DFT results

monoclinic BaCu10P4 [C2/m], Zn interstitial defect by r²SCAN (remark: with one Cu atom pushed out of its site) => insertion voltage for a single Zn atom -0.17 V, change in cell volume induced by one extra zinc atom 24.6 Å3
orthorhombic Co3Pt5 [Cmmm], Zn interstitial defect by r²SCAN (remark: with one Co atom pushed out of its site) => insertion voltage for a single Zn atom -0.77 V, change in cell volume induced by one extra zinc atom 14.3 Å3
Pt13B2 [P-1], interstitial Zn by r²SCAN => insertion voltage for a single Zn atom -0.49 V, change in cell volume induced by one extra zinc atom 1.1 Å3, difference in total cell magnetic moment (with minus without one interstitial Zn atom) 0.00 μ_B
monoclinic Mg2As2O7·2H2O [P2_1/c], Zn interstitial defect by r²SCAN => insertion voltage for a single Zn atom -0.11 V, change in cell volume induced by one extra zinc atom 10.7 Å3, difference in total cell magnetic moment (with minus without one interstitial Zn atom) 0.00 μ_B
LaNi4Si [Cmmm], interstitial Zn by r²SCAN (remark: with one Ni atom pushed out of its site) => insertion voltage for a single Zn atom -0.91 V, change in cell volume induced by one extra zinc atom 10.8 Å3
fluorite-type CoSi2 [Fm-3m], interstitial Zn by r²SCAN (remark: with one Co atom pushed out of its site) => insertion voltage for a single Zn atom -0.81 V, change in cell volume induced by one extra zinc atom 11.8 Å3
orthorhombic Fe3B [Pnma], interstitial Zn by r²SCAN (remark: with one B atom pushed out of its site) => insertion voltage for a single Zn atom -1.59 V, change in cell volume induced by one extra zinc atom 16.7 Å3
Sr2Pd6Ge [C2/m], interstitial Zn by r²SCAN => insertion voltage for a single Zn atom -0.44 V, change in cell volume induced by one extra zinc atom 22.1 Å3, difference in total cell magnetic moment (with minus without one interstitial Zn atom) 0.00 μ_B
cubic Nb3Te [Pm-3n], Zn interstitial defect by r²SCAN => insertion voltage for a single Zn atom -2.66 V, change in cell volume induced by one extra zinc atom 27.4 Å3, difference in total cell magnetic moment (with minus without one interstitial Zn atom) 0.00 μ_B
YAl3N4 [Cm], interstitial Zn by r²SCAN => insertion voltage for a single Zn atom -2.01 V, change in cell volume induced by one extra zinc atom 23.5 Å3, difference in total cell magnetic moment (with minus without one interstitial Zn atom) 2 μ_B
hexagonal ScTaN2 [P6_3/mmc], Zn interstitial defect by r²SCAN (remark: with one N atom pushed out of its site) => insertion voltage for a single Zn atom -4.96 V, change in cell volume induced by one extra zinc atom 22.2 Å3